bixbyite Y2O3, temperature: 300 / Boltzmann equation in the hybrid HSE06 / directionally averaged HSE06 κL at 300 K: 12.9 W m⁻¹ K⁻¹ / lattice contribution to the thermal conductivity at 300 K, minimized over direction (Boltzmann equation, HSE06 hybrid functional): 12.93 W m⁻¹ K⁻¹ / κph anisotropy ratio (max/min, 300 K, HSE06-BTE): 1.00 / average fractional linewidth Γ/ω at T = 300 K from the HSE06 phonon BTE: 1.37 % / κC/(κP + κC) at 300 K (phonon BTE, HSE06): 7.09 % [expt.: thermal conductivity = 14 W/(m K) (293 K)]
Cu1 O3 Ta1 (space group #167), temperature: 300 / Boltzmann equation in the hybrid HSE06 / directionally averaged HSE06 κL at 300 K: 5.62 W m⁻¹ K⁻¹ / lattice contribution to the thermal conductivity at 300 K, minimized over direction (Boltzmann equation, HSE06 hybrid functional): 5.30 W m⁻¹ K⁻¹ / κph anisotropy ratio (max/min, 300 K, HSE06-BTE): 1.18 / mean phonon Γ/ω (HSE06, 300 K): 4.1 % / κC/(κP + κC) at 300 K (phonon BTE, HSE06): 10.45 %
As2 Ge1 Mg1 (space group #33), temperature: 300 / Boltzmann equation in the hybrid HSE06 / directionally averaged HSE06 κL at 300 K: 11.7 W m⁻¹ K⁻¹ / lattice contribution to the thermal conductivity at 300 K, minimized over direction (Boltzmann equation, HSE06 hybrid functional): 11.40 W m⁻¹ K⁻¹ / κph anisotropy ratio (max/min, 300 K, HSE06-BTE): 1.06 / average fractional linewidth Γ/ω at T = 300 K from the HSE06 phonon BTE: 0.65 % / κC/(κP + κC) at 300 K (phonon BTE, HSE06): 1.05 %
Ca1 K1 O8 Re1 W1 (space group #13), temperature: 300 / Boltzmann equation in the hybrid HSE06 / directionally averaged HSE06 κL at 300 K: 0.91 W m⁻¹ K⁻¹ / lattice contribution to the thermal conductivity at 300 K, minimized over direction (Boltzmann equation, HSE06 hybrid functional): 0.54 W m⁻¹ K⁻¹ / κph anisotropy ratio (max/min, 300 K, HSE06-BTE): 2.21 / average fractional linewidth Γ/ω at T = 300 K from the HSE06 phonon BTE: 5.53 % / κC/(κP + κC) at 300 K (phonon BTE, HSE06): 34.29 %
PaBO4 (space group I41/amd), temperature: 300 / Boltzmann equation in the hybrid HSE06 / directionally averaged HSE06 κL at 300 K: 11.6 W m⁻¹ K⁻¹ / lattice contribution to the thermal conductivity at 300 K, minimized over direction (Boltzmann equation, HSE06 hybrid functional): 10.17 W m⁻¹ K⁻¹ / κph anisotropy ratio (max/min, 300 K, HSE06-BTE): 1.42 / average fractional linewidth Γ/ω at T = 300 K from the HSE06 phonon BTE: 1.18 % / κC/(κP + κC) at 300 K (phonon BTE, HSE06): 3.10 %
SrSiO3 (space group Pm-3m), temperature: 300 / Boltzmann equation in the hybrid HSE06 / directionally averaged HSE06 κL at 300 K: 17.3 W m⁻¹ K⁻¹ / lattice contribution to the thermal conductivity at 300 K, minimized over direction (Boltzmann equation, HSE06 hybrid functional): 17.32 W m⁻¹ K⁻¹ / κph anisotropy ratio (max/min, 300 K, HSE06-BTE): 1.00 / average fractional linewidth Γ/ω at T = 300 K from the HSE06 phonon BTE: 1.91 % / κC/(κP + κC) at 300 K (phonon BTE, HSE06): 3.01 %
Cs3 Ga1 O3 (space group #14), temperature: 300 / Boltzmann equation in the hybrid HSE06 / directionally averaged HSE06 κL at 300 K: 0.50 W m⁻¹ K⁻¹ / lattice contribution to the thermal conductivity at 300 K, minimized over direction (Boltzmann equation, HSE06 hybrid functional): 0.42 W m⁻¹ K⁻¹ / κph anisotropy ratio (max/min, 300 K, HSE06-BTE): 1.48 / average fractional linewidth Γ/ω at T = 300 K from the HSE06 phonon BTE: 6.99 % / κC/(κP + κC) at 300 K (phonon BTE, HSE06): 44.27 %
WMoGe2As2 (space group Cm), temperature: 300 / Boltzmann equation in the hybrid HSE06 (remark: without scattering by electrons) / directionally averaged HSE06 κL at 300 K: 20.9 W m⁻¹ K⁻¹ / lattice contribution to the thermal conductivity at 300 K, minimized over direction (Boltzmann equation, HSE06 hybrid functional): 18.83 W m⁻¹ K⁻¹ / κph anisotropy ratio (max/min, 300 K, HSE06-BTE): 1.17